Calculated properties

rhombohedral Mg3WO6 (space group R-3), O vacancy, Wyckoff position 18f (0.02, 0.2, 0.4); r²SCAN with HSE06 band edges (remark: further charges may be stable); ZPL for capture of a valence-band hole (initial charge state +1): 3.79 eV; relaxation energy for hole capture in charge state +1: 1.55 eV; average phonon energy for hole capture in charge state +1: 57 meV; lower-bound Huang-Rhys factor for capture of a hole by the defect with charge +1: 27.1; classical hole capture barrier (q = +1): 0.81 eV; PL band maximum ħω_max for radiative capture of a VBM hole in charge state +1: 2.24 eV